Computed values

With rVV10, we obtain for a substitutional In impurity at the Rh site (site 1 of 2) in NbRh (Pmma) (site fraction 1/12) (remark: doubtful: it includes the strain energy of another functional's geometry) a substitutional energy of 1.3 eV.
With vdW-DF2, we obtain for a substitutional Zn impurity at the Ga site in NiGaF6 (R-3) (site fraction 1/4) (remark: doubtful: it includes the strain energy of another functional's geometry) a substitutional energy of 2.1 eV.
With DFT-PBEsol, we obtain for Br substituting for O in α-Ga2O3 (R-3c) (1 in 24) a substitutional energy of 6.6 eV.
Calculations on a substitutional Bi impurity at the Se site (site 1 of 6) in MgCd2Se3 (P1) (site fraction 1/12) with SevenNet-0+D3(BJ) (machine-learned potential) yield a substitutional energy of 2.2 eV.
With DFT-PBEsol, we obtain for a substitutional Bi impurity at the Se site in Ba2Ag2SeTeF2 (P4mm) (site fraction 1/4) a substitutional energy of 2.1 eV.
With DFT-PBEsol, we obtain for a substitutional Ge impurity at the vanadium site in HfV2O7 (Pa-3) (site fraction 1/8) (remark: doubtful: two programs disagree under PBEsol) a substitutional energy of 5.1 eV.
With HSE06+D3(BJ), we obtain for a substitutional I impurity at the Se site (site 1 of 3) in Pt5S5Se3Te2 (P3m1) (site fraction 1/9) (remark: doubtful: it relaxed to a cell whose proportions differ from the given one's by over 8%) a substitutional energy of 0.6 eV.
Calculations on a substitutional Si impurity at the Ge site in Hf2TiGeO8 (Cmmm) (site fraction 1/4) with DFT-PBEsol (remark: doubtful: two programs disagree under PBEsol) yield a substitutional energy of -2.4 eV.
With hybrid DFT (HSE06), we obtain for a substitutional Pd impurity at the Cu site in SrCuBi (P6_3/mmc) (site fraction 1/8) a substitutional energy of -0.8 eV.
With DFT (r2SCAN), we obtain for a substitutional Lu impurity at the Hf site in rock-salt HfN (site fraction 1/27) (remark: doubtful: two programs disagree under PBEsol) a substitutional energy of -0.5 eV.
Calculations on a substitutional Ba impurity at the Cs site in Cs2Li2HfSe4 (C222) (site fraction 1/8) with DFT (r2SCAN) yield a substitutional energy of 0.6 eV.
Calculations on Sn substituting for Pb in Pb2GeBr6 (P-31m) (1 in 6) with MS-B86bl (remark: doubtful: it includes the strain energy of another functional's geometry) yield a substitutional energy of 0.5 eV.
With DFT (r2SCAN), we obtain for a substitutional Zn impurity at the Al site (site 2 of 3) in Ga2Al3PAs4 (R3m) (site fraction 1/21) a substitutional energy of 1.4 eV.
With rMS-RPBEl, we obtain for a substitutional Mo impurity at the Si site in FeSi2 (P4/mmm) (site fraction 1/16) a substitutional energy of 1.9 eV.
With DFT (r2SCAN), we obtain for a substitutional B impurity at the Ga site (site 2 of 2) in GaAl2P3 (P3m1) (site fraction 1/8) a substitutional energy of 1.6 eV.
Calculations on V substituting for W (site 2 of 2) in TaW3Mo4 (Pmmm) (1 in 12) with vdW-DF3-opt1 yield a substitutional energy of -0.2 eV.